Calculated properties

tetragonal W5Pd2Al2Si8Bi2 (I4/mmm, no. 139) by a learned potential, on a structure that the potential relaxed and DFT didn't => volume by a learned potential, on a structure that it relaxed and DFT didn't 15.39 Å³ per atom, formation energy by a learned potential, on a structure that it relaxed and DFT didn't -0.297 eV per atom, energy above rivals by a learned potential, on a structure that it relaxed and DFT didn't 95 meV per atom
monoclinic Pb4Hf3TiO12 (Pc, no. 7) by r2SCAN => formation energy -2.7 eV per atom
ZrTiN2 (I41/amd), spin-orbit: if heavy by linear response in r2SCAN => electron-phonon coupling λ 1.02
C49 TiSi2 (Cmcm), spin-orbit: if heavy by r2SCAN => logarithmic mean energy of the phonons that couple in r2SCAN, with any correction for spin-orbit coupling 32.2 meV, product of λ and the phonons' mean square energy in r2SCAN, with any correction for spin-orbit coupling 276 meV²
BaHg5 (P6/mmm), (10-12) surface by r2SCAN => work function 3.2 eV
orthorhombic CaSmFeO4 (Aem2, no. 39), wavelength: 193 by HSE06 => refractive index at 193 nm on HSE06's bands 2.09, birefringence at 193 nm on HSE06's bands 0.155
monoclinic CaV2O6 (C2/c, no. 15), temperature: 300 by Boltzmann equation in the hybrid HSE06 => mean lattice thermal conductivity in HSE06 at 300 K 2.17 W/(m K), lattice thermal conductivity in its worst direction at 300 K by the Boltzmann equation in HSE06 1.51 W/(m K), ratio of the best direction's lattice thermal conductivity to the worst's at 300 K by the Boltzmann equation in HSE06 2.27, mean width of the phonons, as a share of their frequency, at 300 K by the Boltzmann equation in HSE06 3.98 %, share of the lattice thermal conductivity that is tunnelling between modes at 300 K by the Boltzmann equation in HSE06 17.28 %
orthorhombic Sr2Ga2O5(100) surface (Pbca, no. 61) by r2SCAN => surface energy 1.0 J/m²
delafossite CuAlO2 (R-3m, no. 166) by Slack's formula on r2SCAN's elastic constants => lattice thermal conductivity at 300 K by Slack's formula 21.1 W/(m K) [expt.: thermal conductivity 3.5 W/(m K) (delafossite, 298 K)]
orthorhombic Sc5As4Te(001) surface (Immm, no. 71) by r2SCAN => surface energy 0.7 J/m²
trigonal NaLaAl3Si5 (P3m1, no. 156) by r2SCAN => formation energy -0.2 eV per atom
monoclinic Pb2HfTiO6 (P21/c, no. 14), gap: HSE06, wavelength: 532, thickness: 500 by r2SCAN with independent particles and HSE06's gap, at long wavelengths => long-wave refractive index by independent particles 2.41, long-wave birefringence by independent particles 0.033
hexagonal LuSe (P-6m2, no. 187) by PBEsol => density 9.63 g/cm³, energy above competing phases 37 meV/atom, states at Fermi level 0.46 per eV per atom
Ti3InC2 MAX phase by r2SCAN => bulk modulus 161 GPa
tetragonal Li2O (I41/amd, no. 141) by r2SCAN => formation energy -1.9 eV per atom [expt.: Li2O (fluorite type, Fm-3m): formation enthalpy -142.4 kcal/mol (298 K)]
LiCaCuSiS4 (I-4) by DD-RSH-CAM with spin-orbit coupling => theoretical excess of the least direct gap over the band gap by DD-RSH-CAM 0.00 eV
cubic Pb2Si3O6(TeO3)2 (P213, no. 198) by r2SCAN => net magnetic moment 0.0 μB per atom
Li5Sn2Bi (P4/mmm) by r2SCAN+rVV10 => volume 19 Å³ per atom
tetragonal HgCdSi2As4 (I-4, no. 82) by r2SCAN => net magnetic moment 0.0 μB per atom
orthorhombic ZnSnO2 (Pca21, no. 29) by HSE06 => theoretical least direct gap 3.39 eV
rhombohedral Lu6IrO12 (R-3, no. 148) by r2SCAN => net magnetic moment 0.0 μB per atom
VWO4 (P2/c) by r2SCAN+U => density 7.40 g/cm³
triclinic Gd4Ti3O12 (P-1, no. 2) by r2SCAN => density 7.31 g/cm³, energy above competing phases 32 meV/atom, cohesive energy 6.97 eV/atom
tetragonal TiNiCu2(112) surface (I4/mmm, no. 139), NSP calculation by r2SCAN => surface energy 1.9 J/m²